First-principles data

CaZn₂ [P6₃/mmc] was studied in r2SCAN, where its ε2^inter(0.5 eV) equals 74, its ε2^inter(0.75 eV) equals 38, its ε2^inter(1 eV) equals 37, its ε2^inter(1.25 eV) equals 39, its ε2^inter(1.5 eV) equals 28 and its ε2^inter(2 eV) equals 16.
Within HSE06, C5H11CuNO7S [P21] is found to have a computed lowest direct bandgap of 3.40 eV.